Computed values

compound & space group & case & theory & remark & result \\
\hline
Pt7CdGe2 & I4/mmm & (116) surface & DFT-r2SCAN & - & E$_{surf}$ 1.37 J/m^2 \\
(31$\bar{1}$) Fe$_2$Zn$_5$ surface & #12 & - & DFT-r2SCAN & on (31−1), next to Fe and Zn & r2SCAN energy of CH$_4$ fragments coadsorbed on neighboring sites 0.64 eV \\
RbCO$_2$N$_6$ & #2 & - & DFT-r2SCAN & - & magnetization M 0.00 μ_B/atom \\
In$_3$GaP$_4$ & #121 & - & DFT-r2SCAN & - & bulk modulus B 73 GPa \\